non-crystalline InGaZnO4, O atom (bonded to 1 In, 1 Ga and 1 Zn at 1.83 to 2.06 Å), pristine structure from quench run 6 by LAK on r2SCAN geometries (remark: such values missed their lab check; a learned potential made the glass; the sign means little, as η is near 1) -> ¹⁷O quadrupolar coupling constant C_Q 5.13 MHz